Compound  Case  Theory  Remark  Result
layer of (100)-oriented o-Hf0.5Zr0.5O2 with an amorphous SiO2 underlayer  O atom (bonded to 1 Si at 1.64 Å, 1 Hf at 2.16 Å and 1 Zr at 2.21 Å; 3.0 Å from the defect's centre; 0.1 Å into the orthorhombic Hf0.5Zr0.5O2 from the interface) at an O vacancy with added H (charge +1; 0.8 Å into the orthorhombic Hf0.5Zr0.5O2 from the interface) in a stack  r2SCAN ΔSCF on HSE06 geometries  atoms' shifts narrowly missed their lab check; one small model of the interface; the alloy is an ordered stand-in  O 1s binding-energy shift relative to the defect-free orthorhombic Hf0.5Zr0.5O2 mean line 0.83 eV
amorphous In-Zn oxide (In:Zn = 1:3)  O atom (neighbours Zn at 2.00 Å (which has 4 O), Zn at 2.00 Å (4 O), Zn at 2.09 Å (4 O), In at 2.16 Å (5 O); 3.21 Å from the defect) at an O vacancy (charge 0; the missing O was bonded to 2 In and 2 Zn; nearest metals In at 1.5 Å, In at 2.0 Å, Zn at 2.5 Å, Zn at 2.9 Å and Zn at 3.0 Å)  r2SCAN ΔSCF  not checked against measurements; a learned potential made the glass; includes a lasting rearrangement of the glass  oxygen 1s core-level binding energy minus its mean value in the film without defects 0.80 eV
hydroxylated hexagonal La2O3(0001) with a surface OH concentration of 10.0 × 10¹⁴ cm⁻²  surface O atom (bonded to O and 5 La; 3.5 Å below the adsorbate-free surface's top heavy atom) beside reacted F2 (split into 2 × F (on La)), adsorbate coverage of 0.83 per nm²  PBEsol ΔSCF on r2SCAN+rVV10 geometries  its lab check passed, but had no case like this; one of several forms of this termination; the surface is metastable, as it has a lower form; the substrate's O line converged slowly; other products may be lower; a little less sure, as it converged slowly  O 1s BE shift from the substrate signal 3.00 eV
hydroxylated β-Ga2O3(010) (5.8 terminal OH/nm², 5.8 bridging OH/nm²)  O atom (in C4H13N2OSn; bonded to H and Sn, and to Ga of the surface) of the adsorbed product of the step O-Sn(NMe2)3* + H2O → O-Sn(NMe2)2(OH)* + HNMe2 (earlier: Sn(NMe2)4 binds at O-H and loses NMe2 as HNMe2), adsorbate coverage of 0.73 per nm²  HSE06 ΔSCF on r2SCAN+rVV10 geometries  not checked against measurements; the product may have lower forms  ΔBE(O 1s) vs. gas-phase H2O (reference O bonded to 2 H) -3.17 eV
amorphous mixed oxide of indium, gallium and zinc in the atomic proportions 3:1:2  hydroxyl's O at interstitial H (charge -1; with two electrons trapped on metals)  HSE06 ΔSCF on r2SCAN geometries  a learned potential made the glass; without the cell's charged background, about 0.2 eV higher per unit of positive charge; most sites may ionize in a larger cell; some sites aren't minima in HSE06; some sites include a lasting rearrangement of the glass; most sites are probably less stable than at charge +1  average O 1s binding energy shift of 28 sites with respect to the O average in the defect-free film 1.28 eV; O 1s chemical shift with respect to the average O 1s binding energy in the defect-free film, lowest of 28 sites 0.37 eV; O 1s core-level binding energy shift relative to the O average in the defect-free film (maximum over 28 sites) 2.40 eV; O 1s XPS binding energy shift from the oxygen average of the defect-free film, mean of the 8 sites coordinated to 2 In and 1 Zn 1.37 eV; O 1s XPS binding energy shift from the oxygen average of the defect-free film, mean of the 5 sites coordinated to 1 In and 1 Ga 1.45 eV; O 1s BE shift vs. the defect-free film's O mean (average of the 3 sites with 1 In, 1 Ga, and 1 Zn nearest neighbors) 1.92 eV
non-crystalline In-Ga oxide of metal composition In:Ga = 3:1  O atom (neighbours In at 2.11 Å (which has 5 O), In at 2.23 Å (5 O), In at 2.25 Å (6 O), In at 2.30 Å (6 O); 3.38 Å from the defect) at an O vacancy holding one H (charge +1; as H on metal; the missing O was bonded to 4 In; nearest metals In at 2.2 Å, In at 2.3 Å, In at 2.3 Å, In at 2.4 Å and In at 3.6 Å)  LAK ΔSCF on r2SCAN geometries  not checked against measurements; a learned potential made the glass; without the cell's charged background, about 0.2 eV higher per unit of positive charge  oxygen 1s core-level binding energy minus its mean value in the film without defects 0.19 eV
amorphous In-Zn oxide (In:Zn = 1:1)  O atom (of those within 4 Å) whose 1s level changes most at an O vacancy holding two H (charge 0)  r2SCAN ΔSCF  not checked against measurements; a learned potential made the glass; some sites aren't minima in HSE06; some sites include a lasting rearrangement of the glass  average O 1s binding energy shift of 7 sites with respect to the O average in the defect-free film 0.01 eV; O 1s chemical shift with respect to the average O 1s binding energy in the defect-free film, lowest of 7 sites -0.19 eV; O 1s core-level binding energy shift relative to the O average in the defect-free film (maximum over 7 sites) 0.42 eV; 1σ width of the O 1s core-level shift (CLS) distribution for 7 sites 0.21 eV
non-crystalline Ga-Zn oxide of metal composition Ga:Zn = 2:1  O atom (neighbours Ga at 1.79 Å (which has 4 O), Ga at 1.95 Å (4 O), Zn at 1.99 Å (4 O); 2.53 Å from the defect) at an O vacancy holding one H (charge -1; as H on metal; the missing O was bonded to 3 Ga; nearest metals Ga at 1.5 Å, Ga at 2.0 Å, Zn at 2.7 Å, Ga at 2.8 Å and Zn at 3.4 Å)  HSE06 ΔSCF on r2SCAN geometries  not checked against measurements; a learned potential made the glass; metals trap two of the electrons; without the cell's charged background, about 0.2 eV higher per unit of positive charge  oxygen 1s core-level binding energy minus its mean value in the film without defects -0.76 eV
Si0.75Ge0.25(001) channel strained to Si with HfO2/SiO2 as gate dielectric  O atom (bonded to 1 Si at 1.62 Å and 1 Sb at 2.02 Å with an angle of 151°; bonded to the added Sb; at the Si0.75Ge0.25/SiO2 interface at the channel's upper face) at a Si dangling bond (backed by one Ge, one O and one Si) with Sb in place of the Si (charge 0; 0.3 Å into the Si0.75Ge0.25 from the Si0.75Ge0.25/SiO2 interface at the channel's upper face) in a stack  HSE06 ΔSCF  atoms' shifts narrowly missed their lab check; one small model of the interface; the alloy is an ordered stand-in  ΔEB(O 1s) relative to the average inside the defect-free amorphous SiO2 on the upper channel surface -1.96 eV
amorphous In-Ga-Zn oxide (In:Ga:Zn = 1:1:2)  O atom (neighbours Ga at 1.81 Å (which has 4 O), Ga at 1.89 Å (4 O), Zn at 1.95 Å (4 O); 3.24 Å from the defect) at an O vacancy with one H 2.4 Å away (charge -1; as H on metal; the missing O was bonded to 1 In, 1 Ga and 2 Zn; the metals nearest to the vacant site are Zn at 1.5 Å, Zn at 1.6 Å, In at 2.0 Å, Ga at 3.0 Å and Ga at 3.6 Å)  r2SCAN ΔSCF  not checked against measurements; a learned potential made the glass; it may ionize in a larger cell; metals trap two of the electrons, and in HSE06 such forms are almost never as stable as charge +1; includes a lasting rearrangement of the glass; without the cell's charged background, about 0.2 eV higher per unit of positive charge  oxygen 1s core-level binding energy minus its mean value in the film without defects 0.18 eV
amorphous HfO2 film on amorphous SiO2  O atom (bonded to 3 Hf at 2.01 to 2.07 Å; 2.1 Å from the defect's centre; 3.0 Å into the amorphous HfO2 from the interface) at interstitial H (charge -1; 2.9 Å into the amorphous HfO2 from the interface) in a stack  HSE06 ΔSCF  atoms' shifts narrowly missed their lab check; one small model of the interface; includes a wider rearrangement of the stack  O 1s chemical shift from the average binding energy in the bulk-like region of the amorphous HfO2 in the absence of the defect -0.55 eV
heterostructure of Al2O3 on 4H-SiC with (0001) substrate orientation  O atom (bonded to 3 Al at 1.81 to 1.96 Å; 4.8 Å from the defect's centre; 4.0 Å into the amorphous Al2O3 from the interface at the C face (000-1) of 4H-SiC) at an O vacancy (charge 0; 1.8 Å into the amorphous Al2O3 from the interface at the C face (000-1) of 4H-SiC) in a stack  HSE06 ΔSCF  atoms' shifts narrowly missed their lab check; one small model of the interface  ΔEB(O 1s) relative to the same atom in the defect-free system 0.10 eV
non-crystalline Ga-Zn oxide of metal composition Ga:Zn = 1:1  O atom (neighbours Ga at 1.82 Å (which has 4 O), Ga at 1.90 Å (3 O), Zn at 1.96 Å (4 O); 3.5 Å from the defect) at an O vacancy (charge 0; the missing O was bonded to 3 Ga; nearest metals Ga at 1.5 Å, Ga at 1.9 Å, Ga at 2.1 Å, Zn at 3.2 Å and Zn at 3.6 Å)  HSE06 ΔSCF on r2SCAN geometries  not checked against measurements; a learned potential made the glass; includes a lasting rearrangement of the glass  oxygen 1s core-level binding energy minus its mean value in the film without defects -0.24 eV
α-Al2O3(0001) with mixed termination after chlorination, 5.1 terminal Cl and 5.1 bridging OH per square nanometre  O atom (in C4H10AlO; bonded to C and Al, and to Al of the surface) of the adsorbed product of the step O-H* + AlMe2(OiPr) → O-AlMe(OiPr)* + CH4, adsorbate coverage of 0.73 per nm²  HSE06 ΔSCF on r2SCAN+rVV10 geometries  not checked against measurements; the product may have lower forms  shift in oxygen 1s binding energy from that of oxygen bonded to carbon and aluminum in dimethylaluminium isopropoxide vapour 1.91 eV
β-Ga2O3(-201) capped with amorphous Al2O3  O atom (bonded to 3 Ga at 1.88 to 1.91 Å; 2.7 Å from the defect's centre; 1.0 Å into the β-Ga2O3 from the interface) at interstitial H (charge -1; 1.1 Å into the amorphous Al2O3 from the interface) in a stack  r2SCAN ΔSCF on HSE06 geometries  atoms' shifts narrowly missed their lab check; one small model of the interface; the glass has partly ordered  O 1s core-level shift (CLS) relative to the mean line inside the defect-free β-Ga2O3 -0.89 eV
clean (110) surface of molybdenum  O atom (bonded to P, and to 2 Mo of the surface) of intact adsorbed BuPO3H2, adsorbate coverage of 0.65 per nm²  PBEsol ΔSCF on r2SCAN+rVV10 geometries  not checked against measurements  core-level O 1s binding-energy shift (relative to O bonded to P in gaseous BuPO3H2, after adding the adsorbate-free surface's work function) 0.37 eV